{"compound": "bond scission of adsorbed IrO(CH2CHCH2) that gives Ir(CH2CHCH2)* and O* on iridium (100)", "method": "harmonic transition-state theory on r2SCAN+rVV10//rev-vdW-DF2", "remark": "the same calculation in rev-vdW-DF2 missed its lab check on barriers", "lg(k_fwd/s⁻¹) at 200 °C": 5.1, "lg(k_fwd/s⁻¹) at 300 °C": 6.4, "lg(k_fwd/s⁻¹) at 400 °C": 7.4, "log10 kb (s⁻¹ per site, unit coverages) at 300 °C": 5.5}
{"compound": "monoclinic ZrO2", "system": "Ti(Zr)-N(O) complex, charge +3, on the O site with 3 Zr at 2.05 to 2.16 Å, atom: O with 1 N at 1.46 Å, 1 Ti at 1.98 Å and 2 Zr at 2.43 to 2.75 Å, 1.5 Å from the defect", "method": "HSE06 ΔSCF on r2SCAN geometries", "remark": "such values missed their lab check", "O 1s core-level shift relative to the same site in the perfect crystal [eV]": 3.00, "O 1s binding energy minus its site-averaged value in the defect-free lattice [eV]": 2.75}
{"compound": "amorphous SiO2 surface with 4.1 OH groups per nm²", "system": "band of the C-H stretch of CH bonded to two C and Ru (5 modes per cell) at the reacting site before the step O-H* + O-Ru(C5H5)* → (O)2Ru* + CpH (earlier: RuCp2 binds at O-H and loses Cp as CpH), simulation cell of 1.5 nm²", "method": "GGA-PBEsol", "remark": "such values missed their lab check in r2SCAN+rVV10; one small patch, and a learned potential made the glass", "intensity-weighted ⟨ν̃_harm⟩ [1/cm]": 3136}
{"compound": "clean 4H-SiC (11-20)", "system": "O atom (in C2H3O2; bonded to C, and to Si of the surface; one of 2 alike) of reacted acetic acid (split into C2H3O2 (on C and Si) and H (on C)), adsorbed at a surface density of 0.93 × 10¹⁴ per cm²", "method": "HSE06 ΔSCF on r2SCAN+rVV10 geometries", "remark": "other products may be lower", "BE(O 1s) relative to E_vac of the surface prior to adsorption (single-line experimental calibration) [eV]": 536.54}